Simulation summary

formula & space group & method & result \\
\hline
C$_{17}$H$_{14}$O$_{5}$S & #2 & r2SCAN+rVV10 & formation energy -0.2 eV/atom \\
BaPb$_{8}$As$_{6}$ (barium lead arsenide) & #148 & r2SCAN+rVV10 & mean Bader charge (Ba) 1.30 e; mean Bader charge (Pb) 0.52 e; mean Bader charge (As) -0.91 e \\